DFT results

| Crystal | Symmetry | Case | Functional | Remark | Result |
|---|---|---|---|---|---|
| tetragonal SnGeO$_{4}$ | No. 113 | 2/2 SL | PET-OMat-S (machine-learned potential) | - | shear modulus (Hill average) 81.08 GPa; Young's modulus (Hill average) 211.3 GPa; Poisson's ratio (Hill average) 0.303; longitudinal speed of sound in a polycrystal 6.734 km/s; transverse speed of sound in a polycrystal 3.578 km/s; elastic Debye temperature 532.7 K |
| hexagonal intermetallic CaFe$_{2}$Ni$_{3}$ | No. 191 | - | SevenNet-0 (machine-learned potential) | - | shear modulus (Hill average) 52.72 GPa; Young's modulus (Hill average) 138.8 GPa; elastic constant C11 183.5 GPa; elastic constant C12 81.67 GPa; elastic constant C13 95.77 GPa; elastic constant C33 235.8 GPa |
| monoclinic cadmium zinc mercury sulfide (Cd$_{2}$ZnHgS$_{4}$) | No. 6 | 1/1 SL | PET-OMat-S (machine-learned potential) | - | shear modulus (Hill average) 20.28 GPa; Young's modulus (Hill average) 54.16 GPa; Poisson's ratio (Hill average) 0.335; longitudinal speed of sound in a polycrystal 3.970 km/s; transverse speed of sound in a polycrystal 1.977 km/s; elastic Debye temperature 226.6 K |
| Y4GePTe2 | Cmmm | - | PET-MAD-S 1.6 (machine-learned potential) | - | shear modulus (Hill average) 40.10 GPa; Young's modulus (Hill average) 99.94 GPa; highest zone-centre vibration of the computed cell 214.1 cm⁻¹; Poisson's ratio (Hill average) 0.246; longitudinal speed of sound in a polycrystal 4.638 km/s; transverse speed of sound in a polycrystal 2.691 km/s |
| rhombohedral intermetallic TiNi$_{2}$Al$_{2}$ | No. 160 | - | MACE-MPA-0 (machine-learned potential) | - | shear modulus (Hill average) 28.05 GPa; Young's modulus (Hill average) 77.99 GPa; elastic constant C11 176.6 GPa; elastic constant C12 81.64 GPa; elastic constant C13 73.21 GPa; elastic constant C33 273.0 GPa |
| LaBrClI | P-1 | 2 + 2 superlattice | MACE-MPA-0 (machine-learned potential) | - | shear modulus (Hill average) 12.84 GPa; Young's modulus (Hill average) 32.54 GPa; Poisson's ratio (Hill average) 0.267; longitudinal speed of sound in a polycrystal 2.909 km/s; transverse speed of sound in a polycrystal 1.641 km/s; elastic Debye temperature 169.1 K |
| monoclinic intermetallic MoWPt$_{4}$Pd$_{4}$ | No. 10 | 1/1 SL | EAM (force field) | - | shear modulus (Hill average) 42.53 GPa; Young's modulus (Hill average) 119.8 GPa; Poisson's ratio (Hill average) 0.408; longitudinal speed of sound in a polycrystal 4.126 km/s; transverse speed of sound in a polycrystal 1.627 km/s; elastic Debye temperature 220.8 K |
| monoclinic Y$_{2}$SeSF$_{2}$ | No. 10 | 1/1 SL | PET-MAD-S 1.6 (machine-learned potential) | - | shear modulus (Hill average) 23.52 GPa; Young's modulus (Hill average) 63.31 GPa; Poisson's ratio (Hill average) 0.346; longitudinal speed of sound in a polycrystal 4.734 km/s; transverse speed of sound in a polycrystal 2.298 km/s; elastic Debye temperature 281.8 K |
| orthorhombic intermetallic HfZrCoNi | No. 38 | - | SevenNet-0 (machine-learned potential) | - | shear modulus (Hill average) 15.98 GPa; Young's modulus (Hill average) 46.14 GPa; Poisson's ratio (Hill average) 0.443; longitudinal speed of sound in a polycrystal 3.996 km/s; transverse speed of sound in a polycrystal 1.274 km/s; elastic Debye temperature 170.2 K |
| orthorhombic intermetallic Ti$_{4}$Cu$_{3}$Ni$_{3}$ | No. 67 | 2/2 SL | EAM (force field) | doubtful: it relaxed to a cell whose proportions differ from the given one's by over 8% | shear modulus (Hill average) 35.29 GPa; Young's modulus (Hill average) 96.36 GPa; Poisson's ratio (Hill average) 0.365; longitudinal speed of sound in a polycrystal 4.987 km/s; transverse speed of sound in a polycrystal 2.297 km/s; elastic Debye temperature 320.8 K |
| cubic intermetallic HfFeIrGa | No. 216 | - | PET-OMat-S (machine-learned potential) | - | shear modulus (Hill average) 87.69 GPa; Young's modulus (Hill average) 228.1 GPa; elastic constant C11 300.0 GPa; elastic constant C12 135.7 GPa; elastic constant C44 91.59 GPa; Poisson's ratio (Hill average) 0.300 |
| Pt2SnGeO2 | Pc | 1 + 1 superlattice | MACE-MPA-0 (machine-learned potential) | - | shear modulus (Hill average) 40.86 GPa; Young's modulus (Hill average) 110.0 GPa; highest zone-centre vibration of the computed cell 474.2 cm⁻¹; Poisson's ratio (Hill average) 0.346; longitudinal speed of sound in a polycrystal 4.016 km/s; transverse speed of sound in a polycrystal 1.947 km/s |
| rhombohedral zirconium tantalum carbide (ZrTaC$_{2}$) | No. 166 | 2/2 SL | PET-OMAD-S (machine-learned potential) | - | shear modulus (Hill average) 169.1 GPa; Young's modulus (Hill average) 415.9 GPa; Poisson's ratio (Hill average) 0.230; longitudinal speed of sound in a polycrystal 6.784 km/s; transverse speed of sound in a polycrystal 4.017 km/s; elastic Debye temperature 582.9 K |
| orthorhombic InCrFBrCl | No. 47 | 1/1 SL | CHGNet 0.3.0 (machine-learned potential) | doubtful: it relaxed to a cell whose proportions differ from the given one's by over 8% | shear modulus (Hill average) 8.89 GPa; Young's modulus (Hill average) 24.12 GPa; highest zone-centre vibration of the computed cell 452.6 cm⁻¹; Poisson's ratio (Hill average) 0.357; longitudinal speed of sound in a polycrystal 3.144 km/s; transverse speed of sound in a polycrystal 1.482 km/s |
| monoclinic Sc$_{4}$Mn$_{2}$Fe$_{2}$Si$_{3}$Ge | No. 6 | 2/2 SL | PET-OMat-S (machine-learned potential) | - | shear modulus (Hill average) 55.02 GPa; Young's modulus (Hill average) 141.3 GPa; highest zone-centre vibration of the computed cell 374.6 cm⁻¹; Poisson's ratio (Hill average) 0.284; longitudinal speed of sound in a polycrystal 6.079 km/s; transverse speed of sound in a polycrystal 3.337 km/s |
| orthorhombic Nb$_{2}$Ti$_{2}$MoWCo$_{2}$ | No. 28 | 2/2 SL | PET-OMat-S (machine-learned potential) | - | shear modulus (Hill average) 53.03 GPa; Young's modulus (Hill average) 144.9 GPa; Poisson's ratio (Hill average) 0.366; longitudinal speed of sound in a polycrystal 5.209 km/s; transverse speed of sound in a polycrystal 2.394 km/s; elastic Debye temperature 323.9 K |
| FeNi5 | Cmmm | - | EAM (force field) | - | shear modulus (Hill average) 75.21 GPa; Young's modulus (Hill average) 196.1 GPa; Poisson's ratio (Hill average) 0.304; longitudinal speed of sound in a polycrystal 5.516 km/s; transverse speed of sound in a polycrystal 2.928 km/s; elastic Debye temperature 437.8 K |
| orthorhombic intermetallic CoNiInBi | No. 31 | - | PET-OMat-S (machine-learned potential) | - | shear modulus (Hill average) 37.07 GPa; Young's modulus (Hill average) 97.94 GPa; Poisson's ratio (Hill average) 0.321; longitudinal speed of sound in a polycrystal 3.751 km/s; transverse speed of sound in a polycrystal 1.925 km/s; elastic Debye temperature 243.5 K |
| orthorhombic Mn$_{4}$BC | No. 57 | 2/2 SL | PET-OMat-S (machine-learned potential) | - | shear modulus (Hill average) 105.1 GPa; Young's modulus (Hill average) 276.3 GPa; Poisson's ratio (Hill average) 0.315; longitudinal speed of sound in a polycrystal 7.099 km/s; transverse speed of sound in a polycrystal 3.689 km/s; elastic Debye temperature 597.7 K |
| monoclinic K$_{2}$AlRhSeS$_{3}$ | No. 8 | 1/1 SL | PBEsol | - | shear modulus (Hill average) 36.34 GPa; Young's modulus (Hill average) 90.96 GPa; highest zone-centre vibration of the computed cell 362.0 cm⁻¹; Poisson's ratio (Hill average) 0.252; longitudinal speed of sound in a polycrystal 5.324 km/s; transverse speed of sound in a polycrystal 3.068 km/s |
| tetragonal barium strontium magnesium silicide (BaSrMg$_{2}$Si$_{2}$) | No. 99 | - | PET-OMAD-S (machine-learned potential) | - | shear modulus (Hill average) 27.54 GPa; Young's modulus (Hill average) 66.55 GPa; elastic constant C11 87.17 GPa; elastic constant C12 9.42 GPa; elastic constant C13 22.05 GPa; elastic constant C33 62.03 GPa |
| rhombohedral zinc cyanamide | No. 166 | - | PET-MAD-S 1.6 (machine-learned potential) | - | shear modulus (Hill average) 37.21 GPa; Young's modulus (Hill average) 101.1 GPa; elastic constant C11 150.6 GPa; elastic constant C12 71.15 GPa; elastic constant C13 84.89 GPa; elastic constant C33 382.2 GPa |
| HfScRu | Pmmm | 1 + 1 superlattice | PET-OMAD-S (machine-learned potential) | - | shear modulus (Hill average) 56.62 GPa; Young's modulus (Hill average) 145.1 GPa; Poisson's ratio (Hill average) 0.281; longitudinal speed of sound in a polycrystal 4.345 km/s; transverse speed of sound in a polycrystal 2.397 km/s; elastic Debye temperature 302.2 K |
| monoclinic LaBr$_{2}$I | No. 11 | - | MACE-MPA-0 (machine-learned potential) | - | shear modulus (Hill average) 11.49 GPa; Young's modulus (Hill average) 29.02 GPa; Poisson's ratio (Hill average) 0.263; longitudinal speed of sound in a polycrystal 2.661 km/s; transverse speed of sound in a polycrystal 1.509 km/s; elastic Debye temperature 152.7 K |